Simulation summary

When In₃MoNb₁₂ (No. 47) is calculated with r²SCAN, the plasma frequency is 2.83 eV, the rms Fermi velocity is 2.41 ×10⁵ m/s, the resistivity times mean free path is 16.1 ×10⁻¹⁶ Ω m², the lowest plasma frequency is 2.68 eV, the highest plasma frequency is 2.94 eV and the resistivity times mean free path along best axis is 14.7 ×10⁻¹⁶ Ω m². When N₃H₁₂Ga₂P₃O₁₂ (No. 15) is calculated with r²SCAN, the r2SCAN gap without the coupling is 5.03 eV. We ran r²SCAN on Ni₆Sr₃Si₂P₄ (No. 71) and found that its electrons per atom (filled shells, Ni 3d) is 8.9, its band centre from the Fermi level (filled shells, Ni 3d) is -2.44 eV, its electrons per atom (filled shells, Si 3p) is 3.3, its band centre from the Fermi level (filled shells, Si 3p) is -3.55 eV, its electrons per atom (filled shells, P 3p) is 4.1 and its band centre from the Fermi level (filled shells, P 3p) is -4.01 eV. We ran r²SCAN on CoMnScC₂ (No. 119) and found that its wavelength (dip in reflectance) is 430 nm and its reflectance (dip in reflectance) is 36 %.